Compound  System  Method  Remark  Result
lithium interstitial in amorphous Ti42Si8N50  relaxed from the largest voids, mean over sites  r2SCAN  a learned potential made the glass  net Bader charge on Li at the saddle point of the lowest-barrier jump 0.85 e; volume of the Bader basin of Li at the easiest hop's saddle 3.1 Å^3; Li magmom at the transition state of the easiest hop 0 Bohr magnetons; nearest-neighbor distance of Li at the saddle point of the lowest-barrier hop 1.87 angstrom
wurtzite GaN  Li_i–Be_Ga center, charge 0, atom: Li with 5 N at 1.88 to 2.29 Å, 1 Be at 2.10 Å and 5 Ga at 2.27 to 2.61 Å, part of the defect  r2SCAN  -  ground-state Bader charge of Li 0.81 e